Simulation summary

| Formula | Symmetry | Theory | Remark | Energy relative to the composition-weighted average of Cd3HgSTe3 and Pb3HgSTe3 in their Pm forms [meV atom⁻¹] |
|---|---|---|---|---|
| Cd2PbHgSTe3 | Pm | DFT-r2SCAN | doubtful: the cell and its end members may not have kept one structure | 18.82 |